DFT results

F on O's site in amorphous In-Ga oxide (In:Ga = 3:1), Fermi level at the conduction band minimum, against ½F2 and ½O2 by r²SCAN (remark: a learned potential made the glass; not checked against measurements; some sites trap no further electrons; some of its traps are shallow in r2SCAN, and may ionise in a larger cell) => standard deviation of the site-dependent formation energy for the charge state q = -1 0.71 eV
O vacancy holding one H in amorphous Ga-Zn oxide (Ga:Zn = 1:5), at E_F = E_CBM, against ½O2 and ½H2 by r²SCAN (remark: a learned potential made the glass; not checked against measurements; some of its traps are shallow in r2SCAN, and may ionise in a larger cell) => standard deviation of the site-dependent formation energy for the charge state q = -1 0.29 eV